* TaRh2 (Cmcm), -3.6% biaxial strain in the (010) plane: MS-B86bl density of states within about 0.2 eV of the Fermi level 0.669 states/eV per atom, energy relative to the unstrained cell 52.69 meV/atom, mean in-plane stress, positive in tension -15.87 GPa
* yttrium gold germanide YAu2Ge2 (I4/mmm), in the YPd2Ge2 lattice: r²SCAN+rVV10 density of states within about 0.2 eV of the Fermi level 0.222 states/eV per atom